DFT results

- Mg2LuSbO6 (C2/m): PBEsol (remark: doubtful) hole effective mass mh* harmonically averaged over directions 2.196 mₑ
- K3Tl2AuO2Te (#115): HSE06 (remark: doubtful) hole effective mass mh* harmonically averaged over directions 0.767 mₑ